Computed values

compound; system; theory; remark; result
α-quartz SiO2(0001) surface with 9.7 geminal OH groups per nm²; etch step (*O)2Si(OH)2 + H2O(g) + NH3(g) → (*O)Si(OH)3 + *OH + NH3(g) (H2O breaking the Si-O back bond, with NH3 as the proton's relay), 1.44 nm² cell; transition-state theory on HSE06-D3(BJ)//r2SCAN+rVV10; "r2SCAN+rVV10 missed its lab check on barriers; the products lie above the transition state"; "log10 of the rate constant of crossing the barrier in s⁻¹ (from the adsorbed state, 25 °C) -12.9; log10 of the rate constant of crossing the barrier in s⁻¹ (from the adsorbed state, 250 °C) -2.5; log10 of the rate constant of crossing the barrier in s⁻¹ (from the adsorbed state, 600 °C) 3.0"
bare m-HfO2(-111) surface; ordered monolayer of the sulfonic acid C8H18O3S (R-SO3H → RSO3* + H*, R = octyl, H* on a surface anion); r2SCAN+rVV10 on rev-vdW-DF2 geometries; "not checked against measurements; a small difference, which magnifies errors"; reaction energy per added molecule (on going from 2.29 to 4.58 per nm², negative if favourable) -2.3 eV
clean (0001) surface of ruthenium; Cl atom (bonded to 3 Ru of the surface) of reacted SiHCl3 (split into Cl2Si (on Ru), H (on Ru) and Cl (on Ru)), coverage 0.99 per nm²; r2SCAN+rVV10; other products may be lower; "shortest bond length Cl-Ru (to the surface) 2.46 Å; longest bond length Cl-Ru (to the surface) 2.48 Å; height above the adsorbate-free surface's top heavy atom 1.9 Å"
gas-phase reaction GaFCl2 → GaFCl + Cl; -; ωB97M(2)//PBE0-D3(BJ); not checked against measurements; bond dissociation enthalpy at 298 K 402.0 kJ/mol